{"compound": "TaN(100) (cubic, clean, distorted)", "system": "surface Ta atom (bonded to 5 N and H; 0.7 Å below the adsorbate-free surface's top heavy atom) beside intact adsorbed Sn(NMe2)4, 0.65 nm⁻² coverage", "method": "RPBE ΔSCF on r2SCAN+rVV10 geometries", "remark": "its lab check passed, but had no case like this; the thin slab distorts; the surface is metastable, as it has a lower form; the slab is probably too thin, so it may be 0.4 eV off; its calibration, in a metal, may not carry over; at best metastable, as a reacted form is lower", "core-level Ta 4f7/2 binding energy (from the Fermi level, calibrated to one measured line) [eV]": 23.63}
{"compound": "clean (110) surface of tantalum", "system": "surface Ta atom (bonded to 10 Ta, and to S of the adsorbate; level with the adsorbate-free surface's top heavy atom; one of 3 alike) beside reacted H2S (split into S (on Ta) and 2 × H (on Ta)), 0.81 nm⁻² coverage", "method": "PBEsol ΔSCF on r2SCAN+rVV10 geometries", "remark": "other products may be lower", "core-level Ta 4f7/2 binding energy (from the Fermi level, calibrated to one measured line) [eV]": 21.93, "core-level Ta 4f7/2 binding-energy shift (relative to the substrate's own line) [eV]": 0.36}